Computed values

Sc4Cu2ZnAl (R-3m, No. 166), neutral vacant copper site, 32-atom cell, from the pure elements by HSE06 (remark: doubtful: it includes the strain energy of another functional's geometry) → E_f 1.5 eV
hexagonal InGaO3 by SevenNet-0 (machine-learned potential) → formation energy per atom -1.8 eV/atom
MgSbTe2Br (C2/m, No. 12) by HSE06 → theoretical energy band gap 1.8 eV
Zr7Te (Fm-3m), Cl substituting for Te, 1 in 4 by LDA (remark: doubtful: it includes the strain energy of another functional's geometry) → ΔE_sub 1.7 eV
LaYPdCu (F-43m) by GGA-PBEsol → compression modulus 78 GPa
Hf4S3Se4Te (P3m1, No. 156), lutetium at the hafnium position (site 2 of 4), 1 in 12 by r²SCAN+SOC → density of electronic states g(E) within roughly 0.4 eV on either side of the Fermi level 0.138 states/eV per atom
KNa2P (Fm-3m, No. 225), (110) slab, 7.6 Å film by LDA → electron affinity (EA) 2.7 eV
GaAl5P3As3 (Pmm2), neutral As vacancy (site 1 of 3), 24-atom cell, from the pure elements by r²SCAN-L (remark: doubtful: it includes the strain energy of another functional's geometry) → E_f 4.2 eV